First-principles data

At the r2SCAN level, rhombohedral Pb$_{3}$HgSTe$_{3}$ [R3m, rhombohedral] (remark: without LO-TO splitting) shows a top optical phonon of 181 cm⁻¹. At the PBEsol level, orthorhombic TaVN$_{2}$ [Pmn2$_{1}$, orthorhombic] (remark: without LO-TO splitting) shows a top optical phonon of 651 cm⁻¹.